Calculated properties

ordered Ba₀.₅Sr₀.₅ZnCl₄ (No. 82)
functional: PBEsol
electron effective mass: 0.41 m_e

tribarium tungstate (No. 225), at 10 GPa
functional: HSE06
electron effective mass: 0.62 m_e

chlorine azide (No. 36), at 4 GPa
functional: rev-vdW-DF2
electron effective mass: 1.12 m_e

Hg₆TeS₃Se₂, nanosheet
functional: SCAN
electron effective mass: 0.23 m_e

CdGeTeO₆ (No. 149)
functional: r²SCAN-L
electron effective mass: 0.27 m_e

magnesium gallium selenide (No. 111), on the lattice of MgIn2Se4
functional: LDA
electron effective mass: 0.11 m_e

Pb₄MgS₃Se₂ (No. 107), +1.5% shear strain between [100] and [001]
functional: PBEsol
remark: doubtful
electron effective mass: 0.24 m_e

rock-salt strontium monoxide, +3% biaxial strain in the (110) plane
functional: r2SCAN
electron effective mass: 0.52 m_e
measured: unstrained SrO (Fm-3m): electron mass = 0.77 m_e (polaron, Hall mobility)

lithium niobate-type zinc metagermanate, at 1.5 GPa
functional: r2SCAN
electron effective mass: 0.25 m_e

BaPdS2 (Cmcm), -3% biaxial strain in the (001) plane
functional: HSE06
electron effective mass: 0.53 m_e

C8H8OSe2 (P-1), at 1 GPa
functional: r²SCAN+rVV10
remark: doubtful
electron effective mass: 4.07 m_e

mercury monochloride (No. 139)
functional: HLE17
electron effective mass: 0.84 m_e

ordered Cd₀.₅Hg₀.₅BeS₂ (No. 121)
functional: mTASK
remark: doubtful
electron effective mass: 0.32 m_e

C₉H₇P₃ (No. 2)
functional: r2SCAN
electron effective mass: 1.63 m_e

α-cristobalite germanium(IV) oxide (No. 92)
functional: WC
electron effective mass: 0.46 m_e

C₂H₁₂N₁₂O₄ (No. 15), at 4 GPa
functional: TASK
electron effective mass: 8.16 m_e

lead iron hydride Pb₂FeH₆ (No. 225)
functional: optPBE-vdW
electron effective mass: 0.68 m_e

magnesium mercury zinc telluride MgHg₂Zn₃Te₆ (No. 8)
functional: LDA
electron effective mass: 0.04 m_e

strontium gallium niobium oxide Sr₂GaNbO₆ (No. 87)
functional: mTASK
remark: doubtful
electron effective mass: 1.56 m_e

C₁₄H₈Se₂ (No. 14), on the lattice of C14H8S2
functional: rVV10
electron effective mass: 1.89 m_e

6H-SiC (P63mc), +1.8% shear strain between [11-20] and [1-100]
functional: GLLB-SC
electron effective mass: 0.55 m_e
measured: unstrained SiC (6H, P63mc): electron mass = 0.69 m_e

Zn3In2Se6 (R3)
functional: r2SCAN
electron effective mass: 0.14 m_e

potassium hexafluoroosmate(V) (No. 148)
functional: r2SCAN
remark: doubtful
electron effective mass: 5.84 m_e

Li2O (Pnma), at 12 GPa
functional: r2SCAN
electron effective mass: 0.99 m_e

Au₂ZnSiSe₄ (No. 31)
functional: PBEsol
electron effective mass: 0.24 m_e

LiTiRhPb (F-43m)
functional: LDA (VWN)
electron effective mass: 0.98 m_e

chalcopyrite copper aluminium disulphide, +1% biaxial strain in the (001) plane
functional: HSE06
electron effective mass: 0.30 m_e
measured: unstrained CuAlS2 (I-42d): electron mass = 0.12 m_e (single crystal, exciton reflectivity analysis)

HgCoC4N4Se4 (I-4), +0.8% biaxial strain in the (001) plane
functional: HSE06
electron effective mass: 5.02 m_e

bismuth(III) bromide (No. 14)
functional: vdW-DF2
electron effective mass: 0.66 m_e

Cd₂NiC₁₀N₄O₈H₁₄Cl₄ (No. 2)
functional: PBEsol
remark: doubtful
electron effective mass: 5.24 m_e

Al5PSb4 (R3m), +0.5% biaxial strain in the (0001) plane
functional: OFR2
electron effective mass: 0.16 m_e

C₃H₃IN₂O₃ (No. 11)
functional: r²SCAN+D3(BJ)
remark: doubtful
electron effective mass: 6.82 m_e